{"formula": "Ca2ClFO", "sg": "No. 12", "xc": "r2SCAN shifted to the HSE06 gap", "onset of direct absorption at 1 per μm [eV]": 5.62, "calculated onset above band gap [eV]": 0.26, "onset of direct absorption at 10 per μm [eV]": 6.46, "direct absorption at 589 nm [per μm]": 0.00, "efficiency of an ideal solar cell 0.5 μm thick by direct absorption [%]": 0.0}
{"formula": "Sr(NH2)2", "sg": "P21/c", "xc": "r2SCAN shifted to the HSE06 gap", "onset of direct absorption at 1 per μm [eV]": 3.96, "calculated onset above band gap [eV]": 0.19, "onset of direct absorption at 10 per μm [eV]": 6.12, "direct absorption at 589 nm [per μm]": 0.00, "efficiency of an ideal solar cell 0.5 μm thick by direct absorption [%]": 0.0}
{"formula": "CaO6V2", "sg": "No. 31", "xc": "r2SCAN shifted to the HSE06 gap", "onset of direct absorption at 1 per μm [eV]": 4.43, "calculated onset above band gap [eV]": 0.47, "onset of direct absorption at 10 per μm [eV]": 4.65, "direct absorption at 589 nm [per μm]": 0.00, "efficiency of an ideal solar cell 0.5 μm thick by direct absorption [%]": 0.0}
{"formula": "Li3InH6", "sg": "P21/c", "xc": "r2SCAN shifted to the HSE06 gap", "onset of direct absorption at 1 per μm [eV]": 3.99, "calculated onset above band gap [eV]": 0.34, "onset of direct absorption at 10 per μm [eV]": 4.65, "direct absorption at 589 nm [per μm]": 0.00, "efficiency of an ideal solar cell 0.5 μm thick by direct absorption [%]": 0.0}
{"formula": "ZnFeSi4O10", "sg": "P4/ncc", "xc": "r2SCAN+U shifted to the HSE06 gap", "onset of direct absorption at 1 per μm [eV]": 5.54, "calculated onset above band gap [eV]": 1.29, "onset of direct absorption at 10 per μm [eV]": 5.91, "direct absorption at 589 nm [per μm]": 0.00, "efficiency of an ideal solar cell 0.5 μm thick by direct absorption [%]": 0.0}
{"formula": "C13H17NO3", "sg": "No. 2", "xc": "r2SCAN+rVV10 shifted to the HSE06 gap", "onset of direct absorption at 1 per μm [eV]": 4.01, "calculated onset above band gap [eV]": 0.16, "onset of direct absorption at 10 per μm [eV]": 4.03, "direct absorption at 589 nm [per μm]": 0.00, "efficiency of an ideal solar cell 0.5 μm thick by direct absorption [%]": 0.0}
{"formula": "C18H13BrS", "sg": "No. 2", "xc": "r2SCAN+rVV10 shifted to the HSE06 gap", "onset of direct absorption at 1 per μm [eV]": 3.48, "calculated onset above band gap [eV]": 0.08, "onset of direct absorption at 10 per μm [eV]": 3.82, "direct absorption at 589 nm [per μm]": 0.00, "efficiency of an ideal solar cell 0.5 μm thick by direct absorption [%]": 1.3}
{"formula": "ordered K0.625Na0.375Cl", "sg": "No. 166", "xc": "r2SCAN+rVV10 shifted to the HSE06 gap", "onset of direct absorption at 1 per μm [eV]": 6.49, "calculated onset above band gap [eV]": 0.01, "onset of direct absorption at 10 per μm [eV]": 7.19, "direct absorption at 589 nm [per μm]": 0.00, "efficiency of an ideal solar cell 0.5 μm thick by direct absorption [%]": 0.0}
{"formula": "AgO4Ra2Sc", "sg": "No. 123", "xc": "r2SCAN shifted to the HSE06 gap", "onset of direct absorption at 1 per μm [eV]": 3.52, "calculated onset above band gap [eV]": 0.26, "onset of direct absorption at 10 per μm [eV]": 3.87, "direct absorption at 589 nm [per μm]": 0.00, "efficiency of an ideal solar cell 0.5 μm thick by direct absorption [%]": 1.1}
{"formula": "CsSrMnBr5", "sg": "C2/c", "xc": "r2SCAN+U+rVV10 shifted to the HSE06 gap", "onset of direct absorption at 1 per μm [eV]": 5.12, "calculated onset above band gap [eV]": 0.13, "onset of direct absorption at 10 per μm [eV]": 5.90, "direct absorption at 589 nm [per μm]": 0.00, "efficiency of an ideal solar cell 0.5 μm thick by direct absorption [%]": 0.0}
{"formula": "CsH3O6P2", "sg": "No. 2", "xc": "r2SCAN shifted to the HSE06 gap", "onset of direct absorption at 1 per μm [eV]": 7.37, "calculated onset above band gap [eV]": 0.10, "onset of direct absorption at 10 per μm [eV]": 7.55, "direct absorption at 589 nm [per μm]": 0.00, "efficiency of an ideal solar cell 0.5 μm thick by direct absorption [%]": 0.0}
{"formula": "F5Tl2V", "sg": "No. 15", "xc": "r2SCAN+U shifted to the HSE06 gap", "onset of direct absorption at 1 per μm [eV]": 4.68, "calculated onset above band gap [eV]": 1.12, "onset of direct absorption at 10 per μm [eV]": 5.51, "direct absorption at 589 nm [per μm]": 0.00, "efficiency of an ideal solar cell 0.5 μm thick by direct absorption [%]": 0.2}
{"formula": "CuMg30NiO32", "sg": "No. 123", "xc": "r2SCAN+U shifted to the HSE06 gap", "onset of direct absorption at 1 per μm [eV]": 4.90, "calculated onset above band gap [eV]": 2.02, "onset of direct absorption at 10 per μm [eV]": 6.22, "direct absorption at 589 nm [per μm]": 0.00, "efficiency of an ideal solar cell 0.5 μm thick by direct absorption [%]": 0.1}
{"formula": "C4FeK2O4", "sg": "No. 70", "xc": "r2SCAN shifted to the HSE06 gap", "onset of direct absorption at 1 per μm [eV]": 4.69, "calculated onset above band gap [eV]": 0.05, "onset of direct absorption at 10 per μm [eV]": 4.71, "direct absorption at 589 nm [per μm]": 0.00, "efficiency of an ideal solar cell 0.5 μm thick by direct absorption [%]": 0.0}
{"formula": "FHIK", "sg": "No. 8", "xc": "r2SCAN shifted to the HSE06 gap + spin-orbit coupling", "onset of direct absorption at 1 per μm [eV]": 5.06, "calculated onset above band gap [eV]": 0.08, "onset of direct absorption at 10 per μm [eV]": 6.08, "direct absorption at 589 nm [per μm]": 0.00, "efficiency of an ideal solar cell 0.5 μm thick by direct absorption [%]": 0.0}
{"formula": "BaCl6Na2Pb", "sg": "No. 146", "xc": "r2SCAN+rVV10 shifted to the HSE06 gap", "onset of direct absorption at 1 per μm [eV]": 5.23, "calculated onset above band gap [eV]": 0.04, "onset of direct absorption at 10 per μm [eV]": 5.55, "direct absorption at 589 nm [per μm]": 0.00, "efficiency of an ideal solar cell 0.5 μm thick by direct absorption [%]": 0.0}